Crystal; Case; Functional; Remark; Separation between carbon and its 5th closest neighboring silicon atom [Å]; C–Si stretching force constant for the 5th nearest Si atom [eV/Å²]
Si-I; C interstitial defect, neutral charge state; PBEsol; "rough, as its electronic state depends on the k-points; rough, as it relaxed to another structure than r2SCAN's; that move may be an artifact of one k-point; rough, as its distortion may be an artifact of one k-point"; 3.10; 0.5